Crystal	Symmetry	Case	Method	Result
FePt$_{2}$Ni	#123	-	r2SCAN meta-GGA	formation enthalpy -0.30 eV atom⁻¹
InB$_{4}$PSbAs$_{3}$	#1	-	r2SCAN meta-GGA	theoretical band gap 1.05 eV
VNi$_{6}$Bi	#123	-2% isotropic strain within the (001) plane	HSE06 hybrid DFT	theoretical band gap 0.00 eV
VCu	#51	fixed VPt cell	WC	N(E) within ~0.2 eV of E$_{F}$ 1.079 states/eV per atom; mean carrier speed at the Fermi energy 2.676 10⁵ m/s